First-principles data

compound, symmetry, system, method, remark, result
Ge(001)-(2×1):H, -, "reaction Si2H6(g) + H* → Si2H5* + H2(g) (exchange with a surface group; the molecule's Si atom gives one of its own H atoms to the leaving group, and takes the surface's) at a surface Ge atom, 2.56 nm² simulation cell", RPBE//r2SCAN+rVV10, not checked against measurements, "adsorption energy before reaction (negative if bound) 0.36 eV; reaction energy (from the separated reactants to the separated products) 0.02 eV; reaction energy (from the separated reactants to the adsorbed products, before desorption) 0.09 eV; desorption energy of the gaseous product -0.07 eV"
wet-etch step in which aqueous OH⁻ cleaves Si(OH)3-F at the Si-F bond, -, "microsolvated by 6 extra waters, 1 mol/L etchant, associative route", LC-ωPBE-D3(BJ)/SMD//B3LYP-D4, this method missed its lab check, "Gibbs energy barrier at 25 °C (largest rise from the reactants or any minimum reached first) 61.5 kJ/mol; log10 of the Eyring rate per bond in s⁻¹ (25 °C, 1 mol/L of etchant) 2.0"
monoclinic HfO2, -, "C_O-Ta_Hf, charge +2, spin 1/2, on the O site with 3 Hf at a mean 2.08 Å, about C1 symmetry, nucleus: Ta with 6 O at 1.98 to 2.19 Å and 1 C at 2.05 Å, part of the defect, 2.05 Å from the atom with the most spin", PBEsol on HSE06 geometries, -, net spin on the atom (in its Voronoi cell) 0.063 electrons
"MgZnO2:Sb (space group Pmc2₁) with Sb substituting 6.25% of Zn, [Sb_Zn] = 1.3×10²¹ cm⁻³", -, "chemically ordered alloy, supercell of neutral dopants, lattice constants from undoped r2SCAN, m dopant site, SOC not included", TASK on r2SCAN geometries, "not checked against measurements; another form is close in energy, and other methods may prefer it; dopant states pin the Fermi level, so the carrier count is an estimate", shift of the valence band edge on doping (aligned at the host's cores) -0.015 eV; spectral weight kept by the valence band edge 82 %; share of the valence band edge on Sb 0.0 %; shift of the conduction band edge on doping (aligned at the host's cores) 0.227 eV; spectral weight kept by the conduction band edge 81 %; share of the conduction band edge on Sb 6.4 %
amorphous In-Zn oxide (In:Zn = 5:1), -, "O atom (neighbours In at 2.09 Å (which has 4 O), In at 2.13 Å (4 O), In at 2.26 Å (6 O), In at 2.34 Å (6 O); 2.61 Å from the defect) at an O vacancy (charge +2; the missing O was bonded to 3 In and 1 Zn; nearest metals Zn at 2.5 Å, In at 2.6 Å, In at 2.7 Å, In at 2.7 Å and In at 3.0 Å)", r2SCAN with half a core hole, such values missed their lab check; a learned potential made the glass, shift of the onset of the O K-edge absorption (relative to the same atom without the defect) -0.41 eV; shift of the centroid of the O K-edge absorption (relative to the same atom without the defect) -0.27 eV
H adsorbed on free-standing single-layer TiS3, -, -, dielectric-dependent range-separated hybrid r2SCAN, depends on the cell's size; the same atoms are lower as another defect; such values missed their lab check, transition level above valence band (+1/0) 0.84 eV; transition level below conduction band (+1/0) 0.67 eV; transition level relative to the vacuum level (+1/0) -5.19 eV
bare Pd(111), -, "ordered monolayer of the amine C8H19N (R-NH2 → RNH2*, R = octyl), 3.81 molecules per nm², 1 per cell", rev-vdW-DF2, this kind of calculation missed its lab check; r2SCAN+rVV10's magnetism here may be an artefact; such changes were mostly too negative, change in work function on coating -2.74 eV
a Si dangling bond (backed by three O) near the interface of SiO2 on Si(001) (model 2), -, "2.6 Å into the amorphous SiO2 from interface 1, total charge 0, reaction: Si-H + H2S → Si-SH + H2", HISS, "one path at one site in one model; more than one step, with one saddle converged; not checked against measurements", forward barrier 2.63 eV; reverse barrier 2.44 eV
subsurface interstitial Cl under the Cu(100) surface, -, "1.7 Cl atoms/nm², most stable site 2.15 to 4.3 Å deep", RPBE on rescaled rev-vdW-DF2 geometries, "the same calculation in rev-vdW-DF2 missed its lab check on pure metals; metastable, as a structure with a displaced host atom lies over 1 eV lower", "absorption energy (Cl taken from gaseous HCl minus ½ H2, negative if exothermic) 4.60 eV; energy relative to Cl on the surface 5.43 eV"
amorphous In-Ga-Zn oxide (In:Ga:Zn = 3:1:1), -, "Zn atom (bonded to 5 O; 3.92 Å from the defect) at an O vacancy with one H 2.1 Å away (charge -1; as H on metal; the missing O was bonded to 1 In and 3 Zn; the metals nearest to the vacant site are Zn at 1.6 Å, Zn at 1.9 Å, In at 2.0 Å, Zn at 2.7 Å and Zn at 3.3 Å)", DFT (r2SCAN), "such values missed their lab check; a learned potential made the glass; it may ionize in a larger cell; metals trap two of the electrons, and in HSE06 such forms are almost never as stable as charge +1; the sign means little, as η is near 1", quadrupole coupling C_Q of ⁶⁷Zn -6.8 MHz; field-gradient asymmetry η 0.93
amorphous oxide with a metal composition of In:Ga:Zn = 1:4:1, -, "Ga atom (with a share of the trapped electrons; neighbours O at 1.88, 1.95 and 1.97 Å; nearest metal In at 2.91 Å; 1.35 Å from the defect) at an O vacancy with one H 2.6 Å away (charge -1; as H on metal; the missing O was bonded to 1 In and 2 Ga; the metals nearest to the vacant site are Ga at 1.4 Å, In at 1.9 Å, Ga at 2.1 Å, Zn at 3.1 Å and Ga at 3.4 Å)", LAK on r2SCAN geometries, "such values missed their lab check; a learned potential made the glass; metals trap two of the electrons, and in HSE06 such forms are almost never as stable as charge +1", quadrupole coupling C_Q of ⁷¹Ga -22.8 MHz; field-gradient asymmetry η 0.43
the reaction Si(CH3)(N(CH3)2)* → N(CH3)2* + SiCH3* on W(110), -, -, harmonic transition-state theory on rev-vdW-DF2, this method missed its lab check on barriers, "log10 of the forward rate constant in s⁻¹ (200 °C) 6.1; log10 of the forward rate constant in s⁻¹ (300 °C) 7.4; log10 of the forward rate constant in s⁻¹ (400 °C) 8.4; log10 of the backward rate constant in s⁻¹ (300 °C, per site at unit coverages) 1.5"
Pt2Al3, P-3m1, "antisite disorder, long-range order parameter 0.00, where 1 is ordered and 0 random", DFT-PBEsol, "the lattice partly rebuilt itself on relaxing; a cell changed shape, which a film might not allow; not fully relaxed", density 9.68 g/cm³; volume change from the perfect crystal with as many sites (uncertain by 0.5 points or more) 1.8 %
gas-phase formation of MoO2BrCl and SiBr(CH3)3 from MoO2Br2 and SiCl(CH3)3 via ligand exchange, -, -, ωB97X-D3(BJ), -, "activation entropy at 298 K and 1 bar (from separated reactants, singlet path) -179.3 J/(mol K); zero-point contribution to the activation enthalpy (from separated reactants, singlet path) 3.2 kJ/mol"
Ru(0001) (clean), -, "band of the Si-C stretch of CH3 bonded to Si (one mode per cell) at the reacting site before the step Cl* + SiMe3* → SiMe3Cl (earlier: SiMe3Cl dissociates at its bond to Cl), slab model with a cell area of 1.0 nm²", rev-vdW-DF2, such values missed their lab check in r2SCAN+rVV10, harmonic wavenumber 649 cm-1
clean Si(001)-(2×1) whose top two atomic layers are Ge, -, "neutral Te atom on Si's site, 2.36 nm² simulation cell", r2SCAN+rVV10, this method missed its lab check; may include the trapping of the dopant's carrier, segregation energy from the ninth atomic layer to the third atomic layer (between the dimer rows) (negative if favourable) -0.96 eV; segregation energy from the ninth atomic layer to the sixth atomic layer (negative if favourable) -0.18 eV
amorphous In-Ga-Zn oxide (In:Ga:Zn = 2:3:1), -, "In atom (neighbours O at 2.07, 2.08, 2.09, 2.24, 2.25 and 2.41 Å; nearest metal Ga at 3.09 Å; 7.07 Å from the defect) at an O vacancy holding one H (charge 0; as H on metal; the missing O was bonded to 1 In and 2 Ga; nearest metals Ga at 1.7 Å, In at 2.2 Å, Ga at 2.4 Å, Ga at 3.4 Å and Ga at 3.8 Å)", DFT (r2SCAN), not checked against measurements; a learned potential made the glass; this method's Ga and In couplings were 30 to 70% too small in two measured radicals; the isotropic part lacks core polarization; this form is never the stable one in HSE06, isotropic ¹¹⁵In hyperfine coupling 72.8 MHz; principal ¹¹⁵In hyperfine value (smallest in size) 68.3 MHz; principal ¹¹⁵In hyperfine value (middle in size) 69.4 MHz; principal ¹¹⁵In hyperfine value (largest in size) 80.6 MHz
wurtzite-structure AlN containing 8.33 at.% calcium and 8.33 at.% titanium relative to total cations, -, "(0001) film, εxx = εyy = -3%, single SQS cell (Al40Ca4Ti4N48), lowest unconstrained switching pathway found, 48 f.u. switched", HSE06 on r2SCAN+rVV10 geometries, not checked against measurements, switching barrier 84.4 meV per formula unit
amorphous InGa3Zn2O8 with an amorphous Al2O3 overlayer, -, "Ga vacancy with added H (charge 0; 1.5 Å into the amorphous InGa3Zn2O8 from the interface; nearest its centre are O at 1.0 Å, Zn at 1.2 Å and H at 1.7 Å) in a stack", PBEsol on HSE06 geometries, atoms' shifts narrowly missed their lab check; one small model of the interface; includes a wider rearrangement of the stack; atoms move off their sites, "initial-state O 1s binding-energy shift caused by the defect (one atom 3.6 Å from the defect's centre) -1.07 eV; initial-state Ga 2p binding-energy shift caused by the defect (one atom 3.6 Å from the defect's centre) 0.15 eV; initial-state Al 2p binding-energy shift caused by the defect (one atom 3.8 Å from the defect's centre) 0.03 eV; initial-state O 1s binding-energy shift caused by the defect (one atom 3.9 Å from the defect's centre, the lower in value of 2 sorts there) 0.06 eV; initial-state O 1s binding-energy shift caused by the defect (one atom 3.9 Å from the defect's centre, the higher in value of 2 sorts there) 0.19 eV; initial-state Ga 2p binding-energy shift caused by the defect (one atom 4.4 Å from the defect's centre) 0.31 eV"
metathesis reaction MoBr4(g) + SiH3N(CH3)2(g) → Mo(N(CH3)2)Br3(g) + SiH3Br(g), -, -, transition-state theory with Eckart tunneling on ωB97M-V//ωB97X-D3(BJ), "not checked against measurements; a lower saddle may exist; overstated, as the saddle lies below the reactants", "log10 of the reaction probability per collision (100 °C, high-pressure limit) -6.4; log10 of the reaction probability per collision (200 °C, high-pressure limit) -6.4; log10 of the reaction probability per collision (300 °C, high-pressure limit) -6.3; log10 of the reaction probability per collision (400 °C, high-pressure limit) -6.2"
"OH-terminated SiO2(101) (α-cristobalite, single silanols, 4.9 OH nm⁻²)", -, "etch step (*NH)Si(CH3)3 + HF(g) → *NH2 + SiF(CH3)3(g) (HF breaking the last Si-N back bond), lateral cell size: 1.63 nm²", r2SCAN+rVV10, -, length of the new N-H bond in the product 1.02 Å
H interstitial adjacent to the As-terminated GaAs(001)/Al2O3 interface, -, "7.3 Å into the GaAs from interface 2, the lower As-terminated (001) face of GaAs against Al2O3, bonded to 1 As + 1 Ga at charge +1, bonded to 1 Ga at charge -1", HISS, one site in one model; a metastable level in HSE06; the same calculation in HSE06 missed its lab check, transition level above valence band of GaAs (+1/0) 1.33 eV
niobium nitride Nb4N3, I4/mmm, "point defect Bi_Nb, most stable of the symmetry-inequivalent sites, chemical-potential limits from the pure elements or the onset of spontaneous vacancies, other compounds neglected", RPBE on r2SCAN geometries, not checked against measurements, "solution energy (Nb-rich, Bi from bulk Bi) 5.54 eV; solution energy (N-rich, Bi from bulk Bi) 4.17 eV"
periclase (MgO), -, "point defect N_O, N↑ − N↓ equivalent to 1 μB at q = +2 and 2 μB at q = +1", HISS, one charge is never the lowest (negative U); a lower electronic state was found; one vibration describes it poorly; such values missed their lab check, "effective phonon energy (charge +2, along the +2/+1 configuration coordinate) 118 meV; Huang Rhys factor (charge +1, from the geometry of charge +2) 130; effective phonon energy (charge +1, along the +2/+1 configuration coordinate) 45 meV; emission width at 0 K (electron capture at charge +2) 0.72 eV"